First-principles data

Compound, Symmetry, Case, Method, Result
AgFrF5, "C2/m, monoclinic", "neutral fluorine monovacancy (site 2 of 3), 28-atom supercell", r2SCAN, mean outward shift of the defect site's first shell of neighbours -0.253 Å; largest shift of a host atom 0.534 Å
RuV3, "Cmcm, orthorhombic", "tantalum dopant on a vanadium site (site 1 of 2), 4.17% Ta substitution", PBEsol, density of states within about 0.4 eV of the Fermi level 0.685 states/eV per atom
Cu3Zr4, "I4/mmm, tetragonal", "(1 0 0) surface, d_slab = 8.0 Å", r2SCAN, surface energy 2.01 J/m2
HfWRuC, P-6m2, "neutral C vacancy, 32-atom cell", r²SCAN+SOC, density of states within about 0.4 eV of the Fermi level 0.559 states/eV per atom